* LaCuO$_{3}$ (space group Ama2, #40): PBEsol enthalpy of formation -2.1 eV/atom
* ZrHfCu (space group I4mm): MS2 (remark: doubtful: it includes the strain energy of another functional's geometry) enthalpy of formation -0.1 eV/atom
* Cu$_{3}$Ga$_{2}$Sn (space group Amm2, #38): BEEF-vdW (remark: doubtful: it includes the strain energy of another functional's geometry) enthalpy of formation 0.1 eV/atom
* Ta5Al (space group Cmmm): LDA (remark: doubtful: it includes the strain energy of another functional's geometry) enthalpy of formation 0.0 eV/atom
* SrNiPdSi (space group R3m, #160): SOGGA enthalpy of formation -0.6 eV/atom
* MnCoGe (space group I4mm, #107): RPA@PBEsol (remark: doubtful: it includes the strain energy of another functional's geometry) enthalpy of formation 0.0 eV/atom
* Cd2Hg4S5Se (space group P3m1): PBEsol enthalpy of formation -0.3 eV/atom
* V2MoSe6 (space group P-1), P-1 order: BEEF-vdW (remark: doubtful: it includes the strain energy of another functional's geometry) enthalpy of formation -0.6 eV/atom
* BaAuAl (space group Pnma, #62): WC (remark: doubtful: it includes the strain energy of another functional's geometry) enthalpy of formation -0.5 eV/atom
* Mn2Ga2Si (space group P-3m1): r2SCAN (remark: doubtful) enthalpy of formation -0.2 eV/atom
* Cr2PdB2 (space group Immm): MACE-MPA-0 (machine-learned potential) (remark: not the ground state) enthalpy of formation -0.1 eV/atom
* Y3As2 (space group R-3m): r2SCAN enthalpy of formation -1.4 eV/atom